{"compound": "fluorinated α-Al2O3(0001), with 15.3 bridging F per nm², then modified (O replaced by 2 F: 4.4 per nm²)", "system": "recoil ejection of AlF from the surface, kick along the outward normal to the group AlF as a whole with ligands that it shared with its neighbours, which has 5 Al-F and 1 F-Al bonds to the surface and whose Al lies 1.17 Å below the highest atom, 1.37 nm² cell at 0 K, one trajectory after a recoil of 10.09 eV, the departing fragment being the kicked atoms with any ligands that hung on them, less any that have broken away", "method": "r2SCAN molecular dynamics", "vertical rise of the escaping fragment at 109.63 fs [Å]": 3.54, "vertical rise of the escaping fragment at 137.94 fs [Å]": 4.02, "vertical rise of the escaping fragment at 173.94 fs [Å]": 4.52}